First-principles data

orthorhombic SiS<sub>2</sub>, calculated at 600 K; r2SCAN+rVV10; third- to second-order force ratio F<sub>3</sub>/F<sub>2</sub> in percent at classical thermal displacements: 21; percent 4-phonon contribution to τ⁻¹ of heat-carrying phonons: 29; percentage of lattice thermal conductivity from wave-like tunnelling: 3
GaAlS3 (Cmc21), at 600 K; r2SCAN+rVV10; third- to second-order force ratio F<sub>3</sub>/F<sub>2</sub> in percent at classical thermal displacements: 22; percent 4-phonon contribution to τ⁻¹ of heat-carrying phonons: 8; percentage of lattice thermal conductivity from wave-like tunnelling: 7
CoTiF<sub>6</sub> (No. 148), calculated at 600 K; r2SCAN+U; third- to second-order force ratio F<sub>3</sub>/F<sub>2</sub> in percent at classical thermal displacements: 28; percent 4-phonon contribution to τ⁻¹ of heat-carrying phonons: 28; percentage of lattice thermal conductivity from wave-like tunnelling: 27
Hg<sub>3</sub>BeTe<sub>4</sub> (No. 121), calculated at 300 K; r2SCAN+rVV10; third- to second-order force ratio F<sub>3</sub>/F<sub>2</sub> in percent at classical thermal displacements: 25; percent 4-phonon contribution to τ⁻¹ of heat-carrying phonons: 39; percentage of lattice thermal conductivity from wave-like tunnelling: 15
Ba3LaScS6 (R-3c), at 300 K; r2SCAN+rVV10; third- to second-order force ratio F<sub>3</sub>/F<sub>2</sub> in percent at classical thermal displacements: 16; percent 4-phonon contribution to τ⁻¹ of heat-carrying phonons: 4; percentage of lattice thermal conductivity from wave-like tunnelling: 10
Na<sub>4</sub>HgAs<sub>2</sub> (No. 166), calculated at 300 K; r2SCAN+rVV10; third- to second-order force ratio F<sub>3</sub>/F<sub>2</sub> in percent at classical thermal displacements: 27; percent 4-phonon contribution to τ⁻¹ of heat-carrying phonons: 13; percentage of lattice thermal conductivity from wave-like tunnelling: 6
orthorhombic-I ZrO<sub>2</sub>, calculated at 300 K; r2SCAN; third- to second-order force ratio F<sub>3</sub>/F<sub>2</sub> in percent at classical thermal displacements: 12; percent 4-phonon contribution to τ⁻¹ of heat-carrying phonons: 2; percentage of lattice thermal conductivity from wave-like tunnelling: 6
CdIn<sub>2</sub>GeN<sub>4</sub> (No. 121), calculated at 300 K; r2SCAN; third- to second-order force ratio F<sub>3</sub>/F<sub>2</sub> in percent at classical thermal displacements: 16; percent 4-phonon contribution to τ⁻¹ of heat-carrying phonons: 5; percentage of lattice thermal conductivity from wave-like tunnelling: 0.00